Calculated properties

[r²SCAN+rVV10] vacancy-compensated Ca-doped Pca2₁ HfO2, Ca on 3.12% of cation sites and vacancies on 1.56% of O sites, (001) film, 0% biaxial strain, Hf31CaO63 SQS cell, single domain, axis 1 = long axis, axis 3 ∥ P (fluorite reference) (remark: not checked against measurements): piezoelectric constant e33 = -1.30 C/m2, piezoelectric constant e31 = -1.35 C/m2, piezoelectric constant e32 = -1.43 C/m2, piezoelectric constant e15 = -0.20 C/m2, piezoelectric constant e24 = 0.58 C/m2
[r²SCAN+rVV10] vacancy-compensated In-doped Pca2₁ ZrO2, In on 6.25% of cation sites and vacancies on 1.56% of O sites, σ = 0, Zr30In2O63 SQS (one configuration), monodomain, direction 1 = longest axis, direction 3 = +P defined from the fluorite structure (remark: not checked against measurements): piezoelectric constant e33 = -1.36 C/m2, piezoelectric constant e31 = -1.42 C/m2, piezoelectric constant e32 = -1.61 C/m2, piezoelectric constant e15 = -0.15 C/m2, piezoelectric constant e24 = 0.70 C/m2